DFT results

[r²SCAN] hexagonal Zn5Ca (P6/mmm, hexagonal): bulk modulus K = 73 GPa
[r²SCAN] monoclinic Nb5TiC6 (C2/m, monoclinic): bulk modulus K = 304 GPa
[r²SCAN] rhombohedral AlGeAs (R3m, rhombohedral): bulk modulus K = 73 GPa
[r²SCAN+rVV10] Sc3Bi2Te (P63/mmc): bulk modulus K = 67 GPa